Calculated properties

Calculations on W4Cr (space group R-3m) with DFT-PBE yield a ΔEf of 0.06 eV/atom.
Calculations on NbBr4 (space group C2/m) with vdW-DF-cx yield a ΔEf of -1.47 eV/atom.